Simulation summary

crystal, space group, system, method, remark, surface energy [J/m²], measured
milotaite (PdSbSe), -, "(001) surface plane, 6.3 Å thick layer", DFT-PBEsol, -, 0.63, -
orthorhombic CoFe₂(010), Cmmm, 11.8 Å thick layer, MEAM (force field), -, 2.38, -
hexagonal Ca₃S₂Se(112̄0), P6̄m2, 6.0 Å thick layer, r2SCAN+rVV10, doubtful: it includes the strain energy of another functional's geometry, 1.02, -
orthorhombic Ga₂BAsSb₂(100), Imm2, 5.9 Å thick layer, SevenNet-0 (machine-learned potential), -, 0.32, -
D023 titanium trialuminide(100), I4/mmm, 9.7 Å thick layer, PET-OMat-S (machine-learned potential), -, 1.61, -
Zr2CN, R-3m, "(11-20) surface, 9.8 Å film", WC, doubtful: it includes the strain energy of another functional's geometry, 3.23, -
alpha-germanium monotelluride(112̄0), R3m, 8.5 Å thick layer, DFT-PBEsol, doubtful: it includes the strain energy of another functional's geometry, 0.36, -
monoclinic CdBiO₂Br(010), P2₁/m, 6.3 Å thick layer, PET-OMAD-S (machine-learned potential), -, 0.51, -
cubic gold (Au), Fm3̄m, "(111) surface plane, 12.0 Å thick layer", MACE-MPA-0 (machine-learned potential), -, 0.69, Au (Fm-3m): mean surface energy = 1.39 J/m² (at the melting point)
hexagonal YGa₂(112̄0), P6/mmm, 6.3 Å thick layer, DFT (r2SCAN), doubtful: it includes the strain energy of another functional's geometry, 1.40, -
orthorhombic YSc₃InN₅(010), Imm2, 9.2 Å thick layer, MACE-MPA-0 (machine-learned potential), -, 1.10, -
Li2PdAl, F-43m, "(110) surface, 8.6 Å film", DFT-PBEsol, doubtful: it includes the strain energy of another functional's geometry, 1.10, -
orthorhombic lithium metagermanate (Li₂GeO₃), Cmc2₁, "(110) surface plane, 4.8 Å thick layer", SevenNet-l3i5 (machine-learned potential), -, 0.87, -
monoclinic VMoNi₄(110), C2/m, 4.9 Å thick layer, PET-OMat-S (machine-learned potential), -, 2.82, -
tetragonal AuInSn(110), I4mm, 9.3 Å thick layer, PET-MAD-S 1.6 (machine-learned potential), -, 0.39, -
tetragonal Ti₂CN(110), P4/mmm, 6.4 Å thick layer, MACE-MPA-0 (machine-learned potential), -, 2.03, -
orthorhombic barium hydride (BaH₂), Pnma, "(001) surface plane, 7.8 Å thick layer", DFT (r2SCAN), doubtful: it includes the strain energy of another functional's geometry, 0.51, -
L10 MnGa(110), P4/mmm, 3.8 Å thick layer, DFT (r2SCAN), doubtful: it includes the strain energy of another functional's geometry, 1.16, -
TiMo, Cmmm, "(010) surface, 16.4 Å film", DFT (r2SCAN), -, 2.33, -
trigonal AlBN₂(112̄0), P3m1, 4.3 Å thick layer, DFT-PBE, -, 1.35, -
orthorhombic Ba₅P₄(100), Pnma, 8.3 Å thick layer, DFT-PBE, doubtful: it includes the strain energy of another functional's geometry, 0.46, -
hexagonal hafnium monosilicide (HfSi), P6₃/mmc, "(101̄0) surface plane, 9.6 Å thick layer", DFT-PBEsol, -, 1.52, -
AgBiS2, R-3m, "(11-20) surface, 4.0 Å film", PW91, doubtful: it includes the strain energy of another functional's geometry, 0.19, -
orthorhombic CoCuGe₂(100), Pmn2₁, 3.5 Å thick layer, DFT-PBEsol, -, 1.42, -
tetragonal GeSiO₄(001), P4̄2₁m, 5.6 Å thick layer, DFT-PBEsol, -, 1.30, -
orthorhombic HfWO₄(010), Cmmm, 10.5 Å thick layer, DFT-PBE, -, 0.81, -
rock-salt SrO, Fm-3m, "(001) surface, 15.6 Å film", LAK, doubtful: it includes the strain energy of another functional's geometry, 0.64, -
tetragonal yttrium nickel borocarbide (YNi₂B₂C), I4/mmm, "(100) surface plane, 7.0 Å thick layer", MACE-MPA-0 (machine-learned potential), -, 1.95, -
Pt2Si3, P63/mmc, "(0001) surface, 12.1 Å film", PET-OMat-S (machine-learned potential), -, 1.05, -
rhombohedral zinc germanium nitride (ZnGeN₂), R3m, "(112̄0) surface plane, 9.6 Å thick layer", DFT-PBE, doubtful: it includes the strain energy of another functional's geometry, 1.11, -
orthorhombic gallium niobate (GaNbO₄), Cmmm, "(010) surface plane, 6.7 Å thick layer", DFT-PBEsol, -, 0.23, -
rutile stannic oxide(001), P4₂/mnm, 4.8 Å thick layer, SevenNet-l3i5 (machine-learned potential), -, 1.91, -